{"compound": "Si vacancy near the interface of SiO2 on 4H-SiC(11-20)", "system": "at a depth of 3.8 Å in the 4H-SiC from interface 2, site bound to 4 C", "method": "TASK", "remark": "one site in one model; a metastable level in HSE06; the defect moves or rebonds away from this site; the same calculation in HSE06 missed its lab check", "transition level above valence band of 4H-SiC (+1/-1) [eV]": 1.38}